According to r2SCAN+rVV10, cubic GaN(111)A covered by hexagonal ZnO(0001)B has a work of separation of 4.69 J/m², a shortest distance across of 1.89 Å and an interface dipole of 0.124 eV.
According to r2SCAN+rVV10 with HSE06 band edges, rhombohedral InSe(0001) on a β-BaO2H2(001) substrate has a valence offset (film less substrate) of 0.334 eV and a conduction offset (film less substrate) of -5.02 eV.